DFT results

* Mn2AlO6(10-10) surface in P-31m, 16.3 Å thick film: HSE06 hybrid DFT ionization potential 7.0 eV
* C3NH5Br, I substituting for Br in a sheet, 16.7% I: r2SCAN meta-GGA (remark: doubtful) ionization potential 6.7 eV
* SnZnO2(0 0 1) surface in P-1, 22.2 Å thick film: HISS ionization potential 6.0 eV
* Sc4GeTe4(1 1 0) surface in C2/m, 15.1 Å thick film: HSE06 hybrid DFT ionization potential 4.7 eV
* HfSe3 in P21/m, two-dimensional (2D) nanosheet, 3 layers thick: mBEEF ionization potential 5.8 eV
* In3GaTeSe3 in Pm, sheet, 1 layer: r²SCAN+D3(BJ) (remark: doubtful) ionization potential 5.9 eV
* Mg2Nb2O7(0 1 0) surface in C2/m, 4.4 Å thick film: N12-SX ionization potential 7.6 eV
* TiSe2(0 0 1) surface in Fd-3m, 7.5 Å thick film: r2SCAN meta-GGA ionization potential 5.6 eV
* SrPbSe2(1 1 0) surface in P4/mmm, 18.4 Å thick film: HSE06 hybrid DFT ionization potential 4.5 eV
* tetragonal CaCl2(1 0 1) surface, 6.9 Å thick film: HSEsol ionization potential 8.3 eV
* KZrF5 in Immm, (001) surface, 9.1 Å film: r2SCAN meta-GGA ionization potential 9.9 eV
* CsLiCdO2(0 1 0) surface in P-1, 22.5 Å thick film: DFT (PBEsol) ionization potential 3.8 eV